First-principles data

CH₃O/Ru(0001) with 1.3 preadsorbed C6H5C2H5 per nm² (1.59 nm² cell, PhEt: ethylbenzene) was studied in RPBE//rev-vdW-DF2 (remark: the same calculation in rev-vdW-DF2 missed its lab check on clean surfaces; the clean surface's cell may differ in width), where its change in adsorption energy relative to the clean surface (positive = weaker binding) equals 0.17 eV.
Within optB88-vdW//rev-vdW-DF2, SiH3SiH2 adsorbed on Mo(110) precovered with 2.9 (CH3)3CN per nm² (1.75 nm² cell) (remark: the same calculation in rev-vdW-DF2 missed its lab check on clean surfaces; an adsorbed state may be short-lived; the clean surface's cell may differ in width) is found to have a change in adsorption energy relative to the clean surface (positive = weaker binding) of 0.06 eV.